Calculated properties

With r²SCAN, we obtain for the H–C complex (H_i–C_O) in alpha-alumina [R-3c] (charge +3, C1 symmetry, local vibrational mode: the 2nd highest of 4, a bend or wag of H across its bond to C) a harmonic wavenumber of 1647 cm-1, a harmonic wavenumber (D in place of the defect's H) of 1235 cm-1 and a harmonic wavenumber (¹³C in place of ¹²C at the defect's C) of 1642 cm-1.

With HSE06, we obtain for Y on Si's site in beta-Si3N4 [P63/m] (charge +1, spin 1, about Cs symmetry) a net spin on all the N atoms of 2.00 electrons, a net spin on all the Si atoms of 0.00 electrons and a net spin on all the Y atoms of 0.00 electrons.

Calculations on NaCl-type MgO with 1 Be substituted for Mg per 16 formula units ((001) film at -1% biaxial strain, space group Cm, pseudocubic axes a ≤ b, single domain at 0 K and fixed strain) with LDA (remark: not checked against measurements; r2SCAN+rVV10 missed a lab check of how strain shifts anatase's soft mode; r2SCAN+rVV10 misses the rise in permittivity seen in real (Be,Mg)O films) yield a polarization induced by 1 MV/cm (normal to the film, in the softer sense) of 0.87 μC/cm² and an energy density stored at 1 MV/cm (normal to the film, in the softer sense) of 0.44 J/cm³.

Calculations on a gas-phase MoO2Cl2 + HCHO → Mo(HCOO)(OH)Cl2 addition intermediate (singlet, whose only reacting bonds are the old H-C and the new C-O) with ωB97X-D3(BJ) yield a H-C distance (bond that the reaction breaks) of 1.10 Å, a H-C Mayer bond order (bond that the reaction breaks) of 0.93, a H-O distance (bond that the reaction forms) of 3.80 Å, a H-O Mayer bond order (bond that the reaction forms) of 0.00, a C-O distance (bond that the reaction forms) of 1.42 Å and a C-O Mayer bond order (bond that the reaction forms) of 0.86.

With PBE0-D3(BJ)/SMD//B3LYP-D4 with no outer waters, we obtain for the aqueous conversion of C2H5O7P2³⁻ (singlet, closed by a hydrogen bond from an acidic OH to another of its oxygens, protonated at alcohol O and phosphoryl O) to C2H5O7P2³⁻ (singlet, protonated at alcohol O and phosphoryl O) (ligand, in any protonation state: 1-hydroxyethane-1,1-diphosphonate) (remark: not checked against measurements) a standard Gibbs energy change at 25 °C of 23.2 kJ/mol.

Calculations on interstitial O in amorphous In-Ga-Zn oxide (In:Ga:Zn = 3:1:2) (at a site where it rests at charge 0 as a peroxide ion, with O bonded to Ga at 1.89 Å, In at 2.25 Å, and O bonded to In at 2.29 Å, In at 2.31 Å) with HSE06 (relaxed in HSE06) (remark: a learned potential made the glass; not checked against measurements, and a related check on crystals missed; one site in one model) yield a transition level above valence band (0/-2) of 1.45 eV.

Calculations on W-doped antipolar o-Hf0.5Zr0.5O2 (Pbca) with 6.25% W and 3.12% compensating vacancies, both as fractions of the cation sites (stress-free, Zr15Hf14W2O64 SQS supercell, one configuration) with PBEsol (remark: not checked against measurements) yield a shortest edge of the pseudocubic cell of 5.001 Å, a middle edge of the pseudocubic cell of 5.045 Å and a longest edge of the pseudocubic cell of 5.224 Å.

With scalar-relativistic MP2, we obtain for a single gas-phase pair of neutral Li and Ti atoms (lowest-energy state found, with respect to the isolated atoms) (remark: not checked against measurements) an interaction energy (0.07 Å apart) of 8449.4 eV, an interaction energy (0.1 Å apart) of 5010.0 eV, an interaction energy (0.125 Å apart) of 3537.7 eV, an interaction energy (0.15 Å apart) of 2630.0 eV, an interaction energy (0.2 Å apart) of 1595.1 eV and an interaction energy (0.25 Å apart) of 1029.8 eV.